* Rh3Ag2Sb (space group P-3m1): HSE06 hybrid DFT formation energy -0.15 eV per atom
* Al2NiZn2Zr3Mg (space group No. 38): HSE06 hybrid DFT formation energy -0.46 eV per atom